{"formula": "cubic La-Pt-Ga compound La₄PtGa₁₂", "sg": "Im3̄m", "xc": "DFT (r2SCAN)", "ρ_calc [g/cm3]": 7.55, "ΔE vs. competing phases [meV per atom]": 97, "E_coh [eV atom⁻¹]": 3.92, "Fermi-level density of states [per eV per atom]": 0.24}
{"formula": "monoclinic K-Pt-Bi compound KPtBi", "sg": "P2₁/m", "xc": "DFT (r2SCAN)", "ρ_calc [g/cm3]": 8.16, "ΔE vs. competing phases [meV per atom]": -18, "E_coh [eV atom⁻¹]": 3.36, "Fermi-level density of states [per eV per atom]": 0.336}
{"formula": "orthorhombic HgIn₂Te₄ (mercury indium telluride)", "sg": "P2₁2₁2₁", "xc": "r2SCAN+rVV10", "ρ_calc [g/cm3]": 6.34, "ΔE vs. competing phases [meV per atom]": 9, "E_coh [eV atom⁻¹]": 2.66, "measured": "HgIn2Te4 (defect chalcopyrite, I-4): density 6.3 g/cm³ (structure assignment marked uncertain)"}
{"formula": "hexagonal In₄Al₂S₉ (indium aluminum sulfide)", "sg": "P6₃cm", "xc": "r2SCAN+rVV10", "ρ_calc [g/cm3]": 4.22, "ΔE vs. competing phases [meV per atom]": 54, "E_coh [eV atom⁻¹]": 3.93}
{"formula": "MnPd8", "sg": "I4/mmm", "xc": "DFT (r2SCAN)", "ρ_calc [g/cm3]": 11.20, "ΔE vs. competing phases [meV per atom]": -8, "E_coh [eV atom⁻¹]": 4.18, "Fermi-level density of states [per eV per atom]": 0.87}
{"formula": "tetragonal Tl-Pb-Bi compound Tl₂PbBi₂", "sg": "I4mm", "xc": "r2SCAN+rVV10", "ρ_calc [g/cm3]": 11.17, "ΔE vs. competing phases [meV per atom]": 60, "E_coh [eV atom⁻¹]": 2.56, "Fermi-level density of states [per eV per atom]": 0.50}
{"formula": "tetragonal Hf₅Mo₃O (hafnium molybdenum oxide)", "sg": "P4/mmm", "xc": "DFT-PBEsol", "ρ_calc [g/cm3]": 13.09, "ΔE vs. competing phases [meV per atom]": 143, "Fermi-level density of states [per eV per atom]": 1.23}
{"formula": "Hf2AlN MAX phase", "sg": "P63/mmc", "xc": "DFT (r2SCAN)", "ρ_calc [g/cm3]": 10.59, "ΔE vs. competing phases [meV per atom]": 34, "E_coh [eV atom⁻¹]": 6.50, "Fermi-level density of states [per eV per atom]": 0.32}
{"formula": "monoclinic Ca₂AgBiTe₄ (calcium silver bismuth telluride)", "sg": "P2/m", "xc": "r2SCAN+rVV10", "ρ_calc [g/cm3]": 6.09, "E_coh [eV atom⁻¹]": 3.48}
{"formula": "orthorhombic PaRuGe (protactinium ruthenium germanide)", "sg": "Pnma", "xc": "DFT (r2SCAN)", "ρ_calc [g/cm3]": 11.68, "ΔE vs. competing phases [meV per atom]": -2, "E_coh [eV atom⁻¹]": 6.21, "Fermi-level density of states [per eV per atom]": 0.77}
{"formula": "orthorhombic Na₂Li₂B₂O₅", "sg": "Cmcm", "xc": "DFT (r2SCAN)", "ρ_calc [g/cm3]": 2.46, "ΔE vs. competing phases [meV per atom]": -16, "E_coh [eV atom⁻¹]": 5.29}
{"formula": "monoclinic La₂Si₂As₂P₃H", "sg": "P2₁", "xc": "DFT-PBEsol", "ρ_calc [g/cm3]": 4.69, "ΔE vs. competing phases [meV per atom]": 7}
{"formula": "monoclinic Cs₄Ni₃O₅(O₂)", "sg": "C2/m", "xc": "r2SCAN+U", "ρ_calc [g/cm3]": 4.23, "ΔE vs. competing phases [meV per atom]": 71}
{"formula": "trigonal Bi₆CdTe₄ (bismuth cadmium telluride)", "sg": "P3̄m1", "xc": "r2SCAN+rVV10", "ρ_calc [g/cm3]": 8.29, "ΔE vs. competing phases [meV per atom]": 32, "E_coh [eV atom⁻¹]": 2.61, "Fermi-level density of states [per eV per atom]": 0.081}
{"formula": "triclinic Cs₁₂Cu₅V₆O₂₄ (cesium copper vanadium oxide)", "sg": "P1̄", "xc": "r2SCAN+U", "ρ_calc [g/cm3]": 4.12, "ΔE vs. competing phases [meV per atom]": 31}
{"formula": "rhombohedral BiScSe₃ (bismuth scandium selenide)", "sg": "R3m", "xc": "vdW-DF-cx", "ρ_calc [g/cm3]": 6.31, "ΔE vs. competing phases [meV per atom]": 41}
{"formula": "KBa2HfTe5", "sg": "Cmcm", "xc": "r2SCAN+rVV10", "ρ_calc [g/cm3]": 6.14, "ΔE vs. competing phases [meV per atom]": -12, "E_coh [eV atom⁻¹]": 4.24, "Fermi-level density of states [per eV per atom]": 0.11}
{"formula": "monoclinic Pd₁₂O₆BrCl₁₁", "sg": "P2₁", "xc": "DFT (r2SCAN)", "ρ_calc [g/cm3]": 5.08, "ΔE vs. competing phases [meV per atom]": 27, "E_coh [eV atom⁻¹]": 3.33}
{"formula": "colquiriite LiCAF", "xc": "DFT (r2SCAN)", "ρ_calc [g/cm3]": 3.00, "ΔE vs. competing phases [meV per atom]": -19, "E_coh [eV atom⁻¹]": 5.26, "measured": "density 2.99 g/cm³ (trigonal, 300 K)"}
{"formula": "cubic Ir₃Ga₃P₄ (iridium gallium phosphide)", "sg": "Im3̄m", "xc": "DFT (r2SCAN)", "ρ_calc [g/cm3]": 9.93, "ΔE vs. competing phases [meV per atom]": 254, "E_coh [eV atom⁻¹]": 4.76, "Fermi-level density of states [per eV per atom]": 0.17}
{"formula": "hexagonal GaGeAsSe", "sg": "P6₃mc", "xc": "r2SCAN+rVV10", "ρ_calc [g/cm3]": 5.02, "ΔE vs. competing phases [meV per atom]": 23, "E_coh [eV atom⁻¹]": 3.57}
{"formula": "cubic CePd₆O₈ (cerium palladium oxide)", "sg": "Pm3̄", "xc": "DFT (r2SCAN)", "ρ_calc [g/cm3]": 7.93, "ΔE vs. competing phases [meV per atom]": 37, "E_coh [eV atom⁻¹]": 4.60}
{"formula": "SrZnSbAs", "sg": "I4/mmm", "xc": "r2SCAN+rVV10", "ρ_calc [g/cm3]": 5.84, "ΔE vs. competing phases [meV per atom]": 33, "E_coh [eV atom⁻¹]": 3.15, "Fermi-level density of states [per eV per atom]": 0.10}
{"formula": "cubic NiGeSe", "sg": "P2₁3", "xc": "DFT (r2SCAN)", "ρ_calc [g/cm3]": 7.15, "ΔE vs. competing phases [meV per atom]": 37, "E_coh [eV atom⁻¹]": 3.98, "Fermi-level density of states [per eV per atom]": 0.12}
{"formula": "cubic LiSc₃O₃N", "sg": "Pm3̄m", "xc": "DFT-PBEsol", "ρ_calc [g/cm3]": 4.11, "ΔE vs. competing phases [meV per atom]": -11, "Fermi-level density of states [per eV per atom]": 0.15}
{"formula": "monoclinic GeSi₂H₄", "sg": "P2₁/c", "xc": "DFT (r2SCAN)", "ρ_calc [g/cm3]": 1.83, "ΔE vs. competing phases [meV per atom]": 30, "E_coh [eV atom⁻¹]": 3.20}
{"formula": "monoclinic LaN₂ (lanthanum nitride)", "sg": "C2/c", "xc": "DFT (r2SCAN)", "ρ_calc [g/cm3]": 6.32, "ΔE vs. competing phases [meV per atom]": -22, "E_coh [eV atom⁻¹]": 5.55, "Fermi-level density of states [per eV per atom]": 0.50}
{"formula": "cubic K₂LiCoH₆ (potassium lithium cobalt hydride)", "sg": "Fm3̄m", "xc": "r2SCAN+rVV10", "ρ_calc [g/cm3]": 2.28, "ΔE vs. competing phases [meV per atom]": 76, "E_coh [eV atom⁻¹]": 2.56}
{"formula": "hexagonal Zr₂Nb₃MoB₁₂ (zirconium niobium molybdenum boride)", "sg": "P6/mmm", "xc": "DFT (r2SCAN)", "ρ_calc [g/cm3]": 6.69, "ΔE vs. competing phases [meV per atom]": 41, "E_coh [eV atom⁻¹]": 6.92, "Fermi-level density of states [per eV per atom]": 0.30}
{"formula": "cubic cesium auride", "sg": "Fm3̄m", "xc": "r2SCAN+rVV10", "ρ_calc [g/cm3]": 6.04, "ΔE vs. competing phases [meV per atom]": 106, "E_coh [eV atom⁻¹]": 2.51, "measured": "CsAu (CsCl type, Pm-3m): density 7.065 g/cm³"}
{"formula": "rhombohedral W₂Mo₂P₃Te₂", "sg": "R3m", "xc": "r2SCAN+D4", "ρ_calc [g/cm3]": 9.42, "Fermi-level density of states [per eV per atom]": 0.331}
{"formula": "cubic Li-Mn-Sn compound Li₃Mn₃Sn₂", "sg": "Pn3̄m", "xc": "DFT (r2SCAN)", "ρ_calc [g/cm3]": 5.10, "ΔE vs. competing phases [meV per atom]": 74, "E_coh [eV atom⁻¹]": 2.82, "Fermi-level density of states [per eV per atom]": 0.33}